Simulation summary

Q: What does r2SCAN give for a (130)-oriented Ta3BN surface (Cmcm)?
A: The work function Φ is 4.1 eV.

Task: estimate the r2SCAN result for a (105)-oriented Mn2Co2Al3 surface (I4/mmm).
Answer: work function Φ 4.5 eV

Task: estimate the r2SCAN result for a (211)-oriented Nb3Pd surface (Pm-3n).
Answer: work function Φ 4.0 eV

Task: estimate the r2SCAN result for a (110)-oriented MnFe2PtB2 surface (I4_1md).
Answer: work function Φ 4.9 eV

Q: What does r2SCAN give for a (101)-oriented Nb2Fe surface (I4/mmm)?
A: The work function Φ is 3.3 eV.

Q: What does r²SCAN+rVV10 give for the (10-12) surface of FrHgSb (P63/mmc)?
A: The work function Φ is 3.7 eV.

Q: What does r2SCAN give for the (210) surface of Mg3Co2 (P4132)?
A: The work function Φ is 3.4 eV.

Q: What does r2SCAN give for a (010)-oriented HfTi5Cr6Ge6 surface (P2_1/m)?
A: The work function Φ is 4.0 eV.